* non-crystalline In-Zn oxide of metal composition In:Zn = 5:1, In atom (neighbours O at 2.15, 2.16, 2.18, 2.23 and 2.45 Å; H at 1.82 Å; nearest metal Zn at 3.06 Å; 1.82 Å from the defect) at an O vacancy holding one H (charge -1; as H on metal; the missing O was bonded to 3 In; nearest metals In at 1.7 Å, In at 1.9 Å, In at 2.3 Å, Zn at 3.0 Å and In at 3.8 Å): LAK ΔSCF on r2SCAN geometries (remark: not checked against measurements; a learned potential made the glass; it may ionize in a larger cell; metals trap two of the electrons, and in HSE06 such forms are almost never as stable as charge +1; without the cell's charged background, about 0.2 eV higher per unit of positive charge) In 3d core-level shift (CLS) from the mean In binding energy in the pristine film -0.34 eV
* alpha-quartz silica (P3₂21), (V(O)–Ge(Si)) defect complex, spin magnetic moments of 1 and 0 μB in charge states +1 and 0, respectively, metastable in charge state +1: DFT-HSE06 (remark: one charge is never the lowest (negative U)) configuration-coordinate difference ΔQ between the q = +1 and q = 0 equilibrium geometries 3.66 amu^½ Å, ΔR_max between charge states +1 and 0 0.41 angstrom
* sapphire (alumina), (Ga(Al)–C(Al)) defect complex, defect charge 0, electron spin 1/2, point symmetry ~C1: DD-PBE0 on HSE06 geometries (remark: this charge is never the stable one) net spin magnetization summed over all Al sites 0.04 electrons, net spin magnetization summed over all C sites 0.68 electrons, net spin magnetization summed over all Ga sites 0.01 electrons, net spin magnetization summed over all O sites 0.27 electrons
* polar orthorhombic (Pca21) ZrO2 with Ca on 6.25% of the cation sites and compensating vacancies on 3.12% of the O sites, (001) film at +2% biaxial strain, one quasi-random Zr30Ca2O62 cell: HSE06 on r2SCAN+rVV10 geometries (remark: not checked against measurements; the polar phase is strongly distorted) computed electronic band gap (counting any defect levels) 5.27 eV
* monoclinic hafnium oxide (P2₁/c), (Nb(Hf)–C(O)) defect complex, charge +3, on the O site with 3 Hf at 2.04 to 2.14 Å, atom: Nb with 6 O at 1.96 to 2.29 Å and 1 C at 2.02 Å, part of the defect: PBEsol ΔSCF on r2SCAN geometries (remark: such values missed their lab check, which had only other elements) Nb 3d XPS chemical shift vs. Nb on the Hf site (q = +1) -0.39 eV
* Al₆Re intermetallic (Cmcm), (V(Al)–Oᵢ) defect complex, V_Al on the 8e site: DFT-r2SCAN (remark: probably only metastable against splitting into two defects) relaxation volume in a 224-site supercell 3.2 Å³, distance from the point-defect atom to the closest aluminum atom 1.77 angstrom, offset of the O atom from the centre of the vacant lattice site 1.54 angstrom
* otherwise clean GaAs(110), reaction H* + H* → H2(g) (recombinative desorption) at two bonded surface atoms (Ga-H and P-H), 1.35 nm² cell: transition-state theory on HSE06-D3(BJ)//r2SCAN+rVV10 (remark: r2SCAN+rVV10 missed its lab check on barriers; a higher saddle may lie on the way) log10 of the rate constant in s⁻¹ at 400 °C 0.6, log10 of the rate constant in s⁻¹ at 550 °C 2.9, log10 of the rate constant in s⁻¹ at 700 °C 4.5
* hydroxylated rutile SnO2(110), with 4.7 terminal OH and 4.7 bridging OH per nm², surface O atom (bonded to H and Sn, and to Ga of the adsorbate; donating an H bond to O; 0.1 Å above the adsorbate-free surface's top heavy atom) beside the adsorbed product of the step O-GaEt2* + H2O → O-GaEt(OH)* + C2H6 (earlier: GaEt3 binds at O-H and loses Et as C2H6), coverage 0.78 per nm²: r2SCAN ΔSCF on r2SCAN+rVV10 geometries (remark: its lab check passed, but had no case like this; the product may have lower forms) O 1s binding energy (referenced to the vacuum level of the adsorbate-free surface, calibrated to one measured line) 537.45 eV, O 1s core-level shift with respect to the substrate line 1.45 eV, initial-state contribution to the O 1s core-level shift relative to the substrate peak 0.49 eV, final-state component of the O 1s CLS (referenced to the substrate line) 0.96 eV
* H-covered (2×2)-In₀.₅Ga₀.₅P(001), loss peak (mostly the P-H stretch of PH bonded to Ga, In and P) in the infrared difference spectrum (after less before, reacting groups only, field normal to the surface, 20 cm-1 line width) of the step PH3(g) + H* → PH2* + H2(g) (at a surface P atom; with one H on each dimer), simulation cell of 1.3 nm²: r2SCAN+rVV10 (remark: not checked against measurements; the product may have lower forms) magnitude of the negative IR difference peak per cell, as the intensity of one line of equal height 1.8 km/mol
* zinc-blende cadmium telluride (F4̄3m), Se(Te): DFT-HSE06 sole stable charge state 0.00 e
* gas-phase dissociative electron attachment e⁻ + BMe2(dmae) → BMe2⁻ + dmae, dmae: 2-dimethylaminoethoxo: CCSD(T)//ωB97X-D3(BJ) (remark: not checked against measurements) thermochemical reaction threshold ΔE(0 K) 5.93 eV
* Si at the Σ13 (510)[001] symmetric tilt grain boundary in fcc Cu, substituting for Cu 2.2 Å from the boundary plane, one solute atom per 0.98 nm²: DFT-r2SCAN (remark: this method missed its lab check) E_seg relative to a substitutional site in bulk Cu (negative if bound) -0.08 eV
* vitreous La₂O₃, reaction La-O + H2 → La-H + H-O of one molecule with one La-O bond, scission of a representative 2.41 Å bond, with 7 O around the attacked lanthanum and 3 La around the leaving oxygen, whose other bonds lie 104° and 122° from it: PBE0-D3(BJ) on r2SCAN+rVV10 geometries (remark: the same calculation in r2SCAN+rVV10 missed its lab check on reaction energies; a learned potential made the glass; other bonds change too; the search is unsure in glasses with a metal; the attacked bond doesn't fully break; includes a lasting rearrangement of the glass; the product is barely a minimum) net reaction energy E_rxn (reference: molecule in vacuum and empty glass matrix, negative values favorable) 0.80 eV
* aqueous-phase reaction Ti(OH)₃-OTi(OH)₃ + H2C2O4 breaking the Ti-O bond (cluster model of TiO₂), 3 additional explicit waters, etchant concentration 1 mol/L, via initial coordination of the entering group to the metal: ωB97M-V/SMD//B3LYP-D4 (remark: this method missed its lab check; no saddle was found, so a constrained structure stands in for it; includes the metal's uptake of water; the metal may hold too few waters; forms with a further bridge, which can be much lower, were left out) E_el(TS2, Ti–O forming) − E_el(separated reactants) -103.5 kJ mol⁻¹
* reaction Ir(MeCp)(cod)* → Ir(cod)* + (MeCp)* on Ir(211) precovered with 5.5 H per nm², 1.82 nm² cell, cod: 1,5-cyclooctadiene: rev-vdW-DF2 (remark: this method missed its lab check on clean surfaces' barriers; an adsorbate's ring lies on the surface, and has nearly left its metal) energy barrier for the surface reaction from the adsorbed initial state 0.00 eV
* zinc-blende gallium phosphide (F4̄3m), Rh(Ga), net magnetization 1 μB (q = +1), 0 μB (q = 0): DFT-r2SCAN (remark: the spin is unsure; a lower electronic state was found; such values missed their lab check) reorganization energy in charge state +1, from the optimized geometry of charge state 0 0.23 eV, Huang–Rhys factor S for relaxation in charge state +1 from the geometry of charge state 0 22, ħΩ (charge +1, +1/0 configuration coordinate) 10 meV, reorganization energy in charge state 0, from the optimized geometry of charge state +1 0.24 eV, Huang–Rhys factor S for relaxation in charge state 0 from the geometry of charge state +1 16, ħΩ (charge 0, +1/0 configuration coordinate) 14 meV